Calculated properties

Q: What does r²SCAN give for Ta-site Fe (Fe_Ta) in TiTaN2 (I41/amd, No. 141) (alloy with an ordered atomic arrangement) (remark: not checked against measurements)?
A: The heat of solution of iron (references: bulk Fe and bulk Ta) is 1.36 eV.

Q: What does rev-vdW-DF2 give for Fe_2 on single-layer MoSe2 (lowest-energy geometry found, no chemical reaction with the support) (remark: the same calculation in r2SCAN+rVV10 missed its lab check; rests on an intact structure that is metastable against reacting with the surface; the flat form isn't level)?
A: The per-atom dissociation energy of the supported cluster into isolated adatoms is 0.25 eV, the E_(N−1) + E1 − EN (adsorbed clusters and isolated adatom) is 0.50 eV, the energy per atom relative to the bulk metal is 2.93 eV and the cohesive energy per atom of the adsorbed cluster, including its bonding to the surface, vs. free atoms (positive = bound) is 2.10 eV.

Task: estimate the HSE result for a Lu–Ti defect pair (Lu_Hf–Ti_Hf) in monoclinic hafnia (charge +2, spin 3/2, about C1 symmetry, nucleus: O with 3 Hf at 2.03 to 2.19 Å, 4.03 Å from the atom with the most spin).
Answer: oxygen-17 hyperfine interaction tensor eigenvalue closest to zero -0.07 MHz, intermediate-magnitude principal value of the ¹⁷O hyperfine tensor -1.25 MHz, largest-magnitude principal value of the ¹⁷O hyperfine tensor -14.1 MHz and core correction A1c to the ¹⁷O Fermi-contact hyperfine coupling 4.18 MHz

Task: estimate the r2SCAN+rVV10 result for Mo(CO)6 at the mono-Cl-terminated Si(111) surface, one Cl per topmost Si (coverage 0.87 × 10¹⁴ cm⁻², molecular state).
Answer: adsorbate net charge from Bader analysis -0.01 e and shift in the local vacuum level above the surface upon adsorption 0.01 eV